First-principles data

* AgSc5Te8 (space group F-43m), at 300 K: r2SCAN+rVV10 lattice thermal conductivity (kL) 1.9 W/(m·K), lattice thermal conductivity κl in the absence of isotopic disorder 2.0 W/(m·K), lattice thermal conductivity at a grain size of 100 nm 1.2 W/(m·K), lattice component of thermal diffusivity 1.5 mm²/s, ρc_v 1.27 MJ/(m³ K), heat-capacity-weighted anharmonic linewidth (% of frequency) 2.1
* Ga4Cr2O9 (space group P-3c1), at 300 K: r2SCAN+U lattice thermal conductivity (kL) 14 W/(m·K), lattice thermal conductivity κl in the absence of isotopic disorder 14 W/(m·K), lattice thermal conductivity at a grain size of 100 nm 7.2 W/(m·K), lattice component of thermal diffusivity 4.5 mm²/s, ρc_v 3.12 MJ/(m³ K), heat-capacity-weighted anharmonic linewidth (% of frequency) 1.4
* AlCuHfS4 (space group Imma), for T = 600 K: r2SCAN lattice thermal conductivity (kL) 1.9 W/(m·K), lattice thermal conductivity κl in the absence of isotopic disorder 1.9 W/(m·K), lattice thermal conductivity at a grain size of 100 nm 1.3 W/(m·K), lattice component of thermal diffusivity 0.88 mm²/s, ρc_v 2.14 MJ/(m³ K), heat-capacity-weighted anharmonic linewidth (% of frequency) 7.8
* brannerite-type CdV2O6 (space group C2/m), at 300 K: r2SCAN κL along a 3.0 W/(m·K), lattice thermal conductivity along [010] 7.0 W/(m·K), lattice thermal conductivity along [001] 3.3 W/(m·K)